Simulation summary

DFT (r2SCAN) predicts that WSi2C3 (P63mc) has an atomic volume of 11 Å³/atom. WC gives VCr3 (Immm) an atomic volume of 12 Å³/atom. DFT (r2SCAN) gives BaLaPd2 (P4/mmm) an atomic volume of 27 Å³/atom. PET-OMAD-S (machine-learned potential) predicts that CsAuS (Cmcm) has an atomic volume of 32 Å³/atom. DFT (PBEsol) predicts that NiGaAl (F-43m) has an atomic volume of 15 Å³/atom. DFT (LDA) predicts that TiSi5Mo2Ru4 (I4/mmm) has an atomic volume of 13 Å³/atom. hybrid DFT (HSE06) gives HfZr2PtS8 (C2/m) an atomic volume of 22 Å³/atom. DFT (PBEsol) gives Na2LiPb (F-43m) (remark: doubtful) an atomic volume of 25 Å³/atom.